{"formula": "AuW3", "sg": "No. 223", "xc": "HISS", "atomic volume [Å³/atom]": 15.8}
{"formula": "CoRhPtW", "sg": "No. 28", "case": "2/2 superlattice", "xc": "SevenNet-0 (machine-learned potential)", "B0 [GPa]": 259}